crystal & symmetry & case & functional & remark & log10 of the diffusion coefficient in m²/s at 100 °C & log10 of the diffusion coefficient in m²/s at 400 °C & log10 of the diffusion coefficient in m²/s at 800 °C & Arrhenius activation energy Ea of diffusion at 400 °C [eV] & log10 of the diffusion pre-exponential factor D0 (m²/s) at 400 °C \\
\hline
TiSi2 & Fddd & N migration by the interstitial mechanism, with a the shortest axis and c the longest, in the slowest direction, along [001] & PBEsol + harmonic transition-state theory on rescaled r2SCAN geometries and vibrations & not checked against measurements & -18.1 & -13.0 & -10.6 & 0.85 & -6.6 \\
tetragonal copper dialuminide (CuAl2) & I4/mcm & interstitial helium (He_i) diffusion, along [001], the fastest diffusion direction & r2SCAN+rVV10 + harmonic transition-state theory on rescaled r2SCAN geometries and vibrations & not checked against measurements; most of the impurity would be trapped at vacancies, so a measured diffusivity would be lower & -14.9 & -11.0 & -9.3 & 0.64 & -6.3 \\
OsAl & Pm-3m & H migration by the interstitial mechanism, no tunneling & RPBE + harmonic transition-state theory on rescaled r2SCAN geometries and vibrations & not checked against measurements & -9.5 & -8.2 & -7.6 & 0.22 & -6.5 \\